Calculations on the (1 0 0) face of Co$_{2}$HfSi$_{2}$ [I4/mmm] (3.7 Å slab) with DFT (PBEsol) yield a N(E) within ~0.2 eV of E$_{F}$ of 0.836 states/eV per atom.

With DFT (PBE), we obtain for CuPt-ordered In2AsSb [R3m] (remark: doubtful) a N(E) within ~0.2 eV of E$_{F}$ of 0.036 states/eV per atom.

Calculations on a 2D sheet of PTe$_{2}$Ti$_{2}$ [R-3m] (1-layer-thick film) with r²SCAN+D3(BJ) yield a N(E) within ~0.2 eV of E$_{F}$ of 0.401 states/eV per atom.

Calculations on a (010) surface slab of Al$_{3}$Cu$_{2}$ (approx. thickness: 9 Å, orientation: {331} (parent cubic basis), substitution: In for outermost Al) with optB88-vdW yield a N(E) within ~0.2 eV of E$_{F}$ of 0.371 states/eV per atom.

Calculations on the (010) surface of PtPd3Ni2Si3 [Amm2] (5.3 Å film) with r2SCAN meta-GGA yield a N(E) within ~0.2 eV of E$_{F}$ of 0.298 states/eV per atom.

Calculations on the (10-10) face of C14 Mn$_{2}$Ta (12.3 Å slab) with r2SCAN meta-GGA (remark: doubtful) yield a N(E) within ~0.2 eV of E$_{F}$ of 1.322 states/eV per atom.

Calculations on hexagonal iron germanide [P6/mmm] with DFT-LDA yield a N(E) within ~0.2 eV of E$_{F}$ of 0.905 states/eV per atom, a spin polarization near the Fermi level of -63.92 % and a max. atomic spin moment m$_{s}$ of 1.246 Bohr magnetons. As measured, it has an ordered moment of 1.67 μB (hexagonal, for Fe, 4.2 K).

With DFT-LDA, we obtain for a (001) surface slab of CoRuSi$_{2}$ (approximately 9 Å thick, with Ir on the outermost Ru sites) a N(E) within ~0.2 eV of E$_{F}$ of 0.579 states/eV per atom.

With r2SCAN meta-GGA, we obtain for ScCu2N2I [P-6m2] a N(E) within ~0.2 eV of E$_{F}$ of 0.785 states/eV per atom.

Calculations on a 2D sheet of Se$_{4}$SnTi [P2/m] (2 layers thick) with rVV10 yield a N(E) within ~0.2 eV of E$_{F}$ of 0.272 states/eV per atom.

Calculations on a (001) surface slab of AlAu$_{2}$ (thickness t ≈ 9 Å) with DFT (PBE) yield a N(E) within ~0.2 eV of E$_{F}$ of 0.309 states/eV per atom.

With PBE+D3(BJ), we obtain for a 2D sheet of nickel chromate [C2/m] (1-layer-thick film) a N(E) within ~0.2 eV of E$_{F}$ of 0.443 states/eV per atom, a spin polarization near the Fermi level of 93.98 % and a max. atomic spin moment m$_{s}$ of 1.866 Bohr magnetons.

Calculations on the (110) surface of Li2AgPd [Fm-3m] (8.4 Å film) with DFT-LDA (remark: doubtful) yield a N(E) within ~0.2 eV of E$_{F}$ of 0.208 states/eV per atom.

Calculations on the (1 1 0) face of B2 AgSc (7.2 Å slab) with DFT (PBEsol) yield a N(E) within ~0.2 eV of E$_{F}$ of 1.174 states/eV per atom.

With r2SCAN meta-GGA, we obtain for the (0 0 1) face of palladium [Fd-3m] (8.4 Å slab) (remark: doubtful) a N(E) within ~0.2 eV of E$_{F}$ of 1.820 states/eV per atom.

With PBE+D3(BJ), we obtain for ordered Ta$_{0.5}$Nb$_{0.5}$S$_{2}$ [Cm] a N(E) within ~0.2 eV of E$_{F}$ of 0.751 states/eV per atom.

With DFT (PBE), we obtain for the (0001) face of hcp copper (6.3 Å slab) (remark: doubtful) a N(E) within ~0.2 eV of E$_{F}$ of 0.361 states/eV per atom.

Calculations on the (010) surface of TaWSi4 [Cmmm] (4.0 Å film) with DFT (PBE) yield a N(E) within ~0.2 eV of E$_{F}$ of 0.985 states/eV per atom.

With DFT (PBEsol), we obtain for the (100) surface of α-ZrSi [Pnma] (3.5 Å film) a N(E) within ~0.2 eV of E$_{F}$ of 0.915 states/eV per atom.

Calculations on the (0 0 1) face of C11b niobium disilicide (12.2 Å slab) with DFT-LDA yield a N(E) within ~0.2 eV of E$_{F}$ of 0.359 states/eV per atom.

Calculations on ordered NiS$_{0.5}$Te$_{0.5}$ [R3m] with PBE+D3(BJ) yield a N(E) within ~0.2 eV of E$_{F}$ of 0.588 states/eV per atom and an average electron speed at the Fermi level of 5.087 10⁵ m/s.

With r2SCAN meta-GGA, we obtain for the (10-10) surface of hcp Re [P63/mmc] (11.9 Å film) a N(E) within ~0.2 eV of E$_{F}$ of 0.799 states/eV per atom.

With DFT (PBE), we obtain for the (110) surface of B2 NiAl [Pm-3m] (8.2 Å film) a N(E) within ~0.2 eV of E$_{F}$ of 0.527 states/eV per atom.

With revPBE, we obtain for the (1 1 0) face of B2 AgLi (13.5 Å slab) a N(E) within ~0.2 eV of E$_{F}$ of 0.318 states/eV per atom.

With DFT-LDA, we obtain for the (1 0 0) face of FeLaSi [P4/nmm] (10.1 Å slab) a N(E) within ~0.2 eV of E$_{F}$ of 1.295 states/eV per atom.

With vdW-DF-cx, we obtain for the (10-10) face of Al$_{3}$Pt$_{2}$ [P-3m1] (3.6 Å slab) a N(E) within ~0.2 eV of E$_{F}$ of 0.534 states/eV per atom.

Calculations on a (0001) surface slab of AuMg$_{3}$ (approximately 8 Å thick, with Ag on the outermost Mg sites) with DFT (PBEsol) yield a N(E) within ~0.2 eV of E$_{F}$ of 0.461 states/eV per atom.

Calculations on the (0 1 0) face of ordered NiGe$_{0.5}$Si$_{0.5}$ [Pmc2$_{1}$] (16.9 Å slab) with r2SCAN meta-GGA yield a N(E) within ~0.2 eV of E$_{F}$ of 0.401 states/eV per atom.

With DFT (PBE), we obtain for the (10-10) face of CdI2-type rhodium ditelluride (16.9 Å slab) (remark: doubtful) a N(E) within ~0.2 eV of E$_{F}$ of 0.427 states/eV per atom.

With r2SCAN meta-GGA, we obtain for the (11-20) face of diyttrium carbide electride [R-3m] (7.1 Å slab) a N(E) within ~0.2 eV of E$_{F}$ of 0.710 states/eV per atom.

Calculations on the (10-10) surface of MgIn5 [P-62m] (20.2 Å film) with AM05 (remark: doubtful: the k-mesh, or the interpolation on it, may be too coarse) yield a N(E) within ~0.2 eV of E$_{F}$ of 0.438 states/eV per atom.

Calculations on a 2D sheet of copper monoselenide [Pmmn] (4 layers thick) with DFT-LDA yield a N(E) within ~0.2 eV of E$_{F}$ of 0.426 states/eV per atom.